First-principles data

Crystal & Space group & Case & Method & Remark & Result \\
\hline
Ag2Cu3Zn & P4/mmm & - & optB88-vdW & - & formation enthalpy 0.03 eV atom⁻¹ \\
Cd$_3$Zn$_3$S$_2$Te$_4$ & Cm & biaxially strained by +0.5% in the (001) plane & PBEsol & - & energy difference ΔE with respect to the unstrained lattice 0.392 meV atom⁻¹; mean in-plane stress (negative in compression) 0.451 GPa \\
Ba$_2$GaNbO$_6$ & Fm-3m & biaxially strained by -1.5% in the (111) plane & r2SCAN+D3(BJ)-ATM & - & lowest q = 0 optical phonon frequency ν$_{opt}$ (minus sign if imaginary) 131.5 1/cm; mean high-frequency relative permittivity 4.704; zero-frequency electronic refractive index (directional average) 2.169; optical birefringence (extraordinary minus ordinary) 0.012 \\
NbPdGe & P-62m & - & PBEsol & without LO-TO splitting & highest phonon wavenumber at q = 0 (without LO–TO splitting) 262 1/cm \\
ZrTiPt$_2$Si$_2$ & P-4m2 & biaxially strained by -0.8% in the (100) plane & PBEsol & - & calculated band-gap energy 0.96 eV \\
MgCdSc$_8$Zr$_2$ & I4/mmm & - & r2SCAN & - & cell length a 4.579 Å; lattice constant c 27.16 Å; crystal density 3.959 g/cm³; average nearest-neighbor distance 3.165 Å; min. Mg–1NN distance 3.131 Å; longest Mg–neighbour distance in the first coordination sphere 3.238 Å \\
HfVGa & P4/nmm & - & PBEsol & without LO-TO splitting & highest phonon wavenumber at q = 0 (without LO–TO splitting) 284 1/cm \\
Cd4SeTe3 & Pm & -1% biaxial strain in the (001) plane & PBEsol & - & energy difference ΔE with respect to the unstrained lattice 1.290 meV atom⁻¹; mean in-plane stress (negative in compression) -0.633 GPa \\
VRh$_2$Ga & Fm-3m & - & PBEsol & - & electronic density of states near the Fermi level (within about 0.2 eV) 1.353 states/eV per atom; mean magnitude of the group velocity on the Fermi surface 1.769 10⁵ m/s; degree of spin polarisation around E$_F$ 63.43 %; largest single-site spin moment (m$_{max}$) 1.130 Bohr magnetons \\
LiZn$_2$GaMg & I-4m2 & - & HSE06 & doubtful: the cell is unstable against strain in DFT & elastic stiffness coefficient c$_{11}$ -44.16 GPa; elastic stiffness coefficient c$_{12}$ 118.1 GPa; elastic stiffness coefficient c$_{13}$ 35.93 GPa; elastic stiffness coefficient c$_{33}$ 77.36 GPa; elastic stiffness coefficient c$_{44}$ 9.49 GPa \\
Cs$_2$Ba$_2$AsSb & P4mm & - & r2SCAN & doubtful & hole effective mass m$_h$* harmonically averaged over directions 1.578 m_e \\
Ba$_3$Au$_2$Zn$_2$As$_4$ & P-3m1 & uniaxial strain ε = +3% along [1-100] & PBEsol & - & atomic volume 25.7 Å³/atom \\